With PET-MAD-S 1.6 (machine-learned potential), we obtain for NiSrS2O (Cmcm, no. 63) a mean atomic volume of 17.2 A^3/atom.